First-principles data

BAs(111)B grown on NaErS<sub>2</sub>(0001); r2SCAN+rVV10; work of interfacial separation 0.36 J/m²; shortest distance across the interface 2.83 Å
LaBr<sub>3</sub>(10-10) grown on RuP<sub>2</sub>(010); r2SCAN+rVV10; work of interfacial separation 0.28 J/m²; shortest distance across the interface 2.79 Å; interfacial dipole energy 0.08 eV
ThNiSn(100) grown on Ca<sub>2</sub>Ge(100); r2SCAN+rVV10; work of interfacial separation 1.41 J/m²; shortest distance across the interface 2.43 Å; interfacial dipole energy 1.52 eV
cubic YSb(100)/hexagonal BaNiO3(11-20); r2SCAN+rVV10 (remark: this method failed a lab check: work of separation); work of interfacial separation 1.83 J/m²